DFT results

Q: What does DFT-PBEsol give for a Ga-on-Fe substitution in beta-LiFePO$_4$ (1 in every 4 substituted)?
A: The net spin magnetic moment per cell is 11.03 μB and the highest spin moment of any atom is 3.339 μB.

Task: estimate the DFT-HSE06 result for the (100) surface of In5N2PAs2 in Imm2 (7.8 Å film) (remark: doubtful: it includes the strain energy of another functional's geometry).
Answer: surface energy 0.53 J/m2

Task: estimate the WC result for the orthorhombic Ni4 Pt3(010) surface in Immm, orthorhombic (film 3.6 angstroms in thickness).
Answer: density of states within about 0.2 eV of the Fermi energy 1.839 states/eV per atom, spin polarisation in the vicinity of the Fermi level -64.51 % and highest spin moment of any atom 0.840 μB

Task: estimate the DFT-PBEsol result for tetragonal Cu2 La4 O1 in I4/mmm, tetragonal.
Answer: C$_{33}$ 102.2 GPa, C$_{44}$ 14.97 GPa, Poisson's ratio ν$_H$ in the Hill approximation 0.350, longitudinal wave velocity of the polycrystalline aggregate 3.770 km/s, v$_t$ (polycrystal) 1.809 km/s and Debye temperature derived from elastic moduli 208.5 K